First-principles data

crystal & space group & system & method & result \\
\hline
SrNi$_{2}$S$_{4}$ & No. 11 & 2p core orbital of nickel, reference: NiAl, in space group 221 & r2SCAN meta-GGA & electron binding energy with the valence band edge E$_{v}$ taken as zero 852.62 eV; core-level shift -0.18 eV; initial-state contribution to the binding energy shift -0.63 eV; BE shift due to core-hole screening 0.45 eV \\
ZnV$_{2}$O$_{4}$ & No. 88 & 2p3/2 core orbital of zinc & r2SCAN+U & electron binding energy with the valence band edge E$_{v}$ taken as zero 1023.76 eV \\
Sr$_{2}$Zn$_{2}$Sb$_{3}$ & No. 12 & 3d core orbital of antimony, reference: antimony, in space group 166 & r2SCAN meta-GGA & electron binding energy with the valence band edge E$_{v}$ taken as zero 527.63 eV; core-level shift -0.57 eV; initial-state contribution to the binding energy shift -0.93 eV; BE shift due to core-hole screening 0.36 eV \\
Zn$_{4}$InGaO$_{7}$ & No. 194 & 2p core orbital of zinc, reference: zinc, in space group 194 & r2SCAN meta-GGA & electron binding energy with the valence band edge E$_{v}$ taken as zero 1019.74 eV; core-level shift -2.06 eV; initial-state contribution to the binding energy shift -4.18 eV; BE shift due to core-hole screening 2.12 eV \\